Simulation summary

LAK on r2SCAN geometries predicts that an O atom (bonded to 3 Ga; 3.33 Å from the defect) at interstitial H (charge -1; as a hydroxyl; nearest metals Ga at 2.4 Å, Ga at 2.5 Å, Ga at 2.6 Å, Ga at 2.6 Å and Ga at 2.9 Å) in am-Ga$_{2}$O$_{3}$ (remark: such values missed their lab check; a learned potential made the glass; metals trap two of the electrons; includes a lasting rearrangement of the glass) has a nuclear quadrupole coupling constant C_Q of ¹⁷O of 6.43 MHz.

HSE06 on r2SCAN geometries gives an O atom (bonded to 4 Zn; 3.17 Å from the defect) at an O vacancy holding one H (charge -1; as H on metal; the missing O was bonded to 1 Ga and 3 Zn; nearest metals Ga at 1.6 Å, Zn at 1.7 Å, Zn at 2.1 Å, Zn at 2.2 Å and Zn at 3.0 Å) in amorphous Ga-Zn-O with Ga:Zn = 1:5 (remark: such values missed their lab check; a learned potential made the glass; it may ionize in a larger cell; metals trap two of the electrons, and in HSE06 such forms are almost never as stable as charge +1) a nuclear quadrupole coupling constant C_Q of ¹⁷O of -1.96 MHz.

HSE06 on r2SCAN geometries gives an O atom (bonded to 3 Ga at 1.86 to 1.99 Å) in amorphous In-Ga-O with In:Ga = 1:5 (defect-free, quenched sample 3) (remark: such values missed their lab check; a learned potential made the glass) a nuclear quadrupole coupling constant C_Q of ¹⁷O of 5.49 MHz.

r²SCAN predicts that an O atom (bonded to 4 Zn at 1.96 to 2.08 Å) (the lower in coupling of 2 such) in amorphous In-Zn-O with In:Zn = 1:5 (defect-free, quenched sample 5) (remark: such values missed their lab check; a learned potential made the glass) has a nuclear quadrupole coupling constant C_Q of ¹⁷O of -3.47 MHz and a η$_{Q}$ of 0.05.

r²SCAN gives an O atom (bonded to 2 In, 1 Ga and 1 Zn; 3.27 Å from the defect) at interstitial H (charge -1; as a hydroxyl; nearest metals In at 2.5 Å, In at 2.5 Å, Zn at 2.9 Å, In at 2.9 Å and Zn at 3.0 Å) in amorphous In-Ga-Zn-O (In:Ga:Zn = 2:1:3) (remark: such values missed their lab check; a learned potential made the glass; metals trap two of the electrons, and in HSE06 such forms are almost never as stable as charge +1; includes a lasting rearrangement of the glass) a nuclear quadrupole coupling constant C_Q of ¹⁷O of -1.91 MHz and a η$_{Q}$ of 0.52.

LAK on r2SCAN geometries predicts that an O atom (bonded to 3 In and 1 Ga; 3.53 Å from the defect) at interstitial H (charge -1; as a hydroxyl; nearest metals In at 2.5 Å, In at 2.6 Å, Ga at 2.6 Å, In at 2.6 Å and In at 2.8 Å) in amorphous In-Ga-Zn oxide (In:Ga:Zn = 3:2:1) (remark: such values missed their lab check; a learned potential made the glass; it may ionize in a larger cell; metals trap two of the electrons, and in HSE06 such forms are almost never as stable as charge +1) has a nuclear quadrupole coupling constant C_Q of ¹⁷O of 1.41 MHz.

HSE06 on r2SCAN geometries predicts that an O atom (bonded to 1 In and 2 Ga at 1.81 to 2.38 Å) in amorphous In-Ga-Zn-O (In:Ga:Zn = 1:4:1) (defect-free, quenched sample 8) (remark: such values missed their lab check; a learned potential made the glass) has a nuclear quadrupole coupling constant C_Q of ¹⁷O of 4.51 MHz.

LAK on r2SCAN geometries gives an O atom (bonded to 1 In and 3 Zn; 3.00 Å from the defect) at interstitial H (charge +1; as a hydroxyl; nearest metals In at 2.6 Å, In at 2.6 Å, In at 2.8 Å, Zn at 2.9 Å and Zn at 3.1 Å) in amorphous In-Zn-O with In:Zn = 1:1 (remark: such values missed their lab check; a learned potential made the glass) a nuclear quadrupole coupling constant C_Q of ¹⁷O of -1.50 MHz.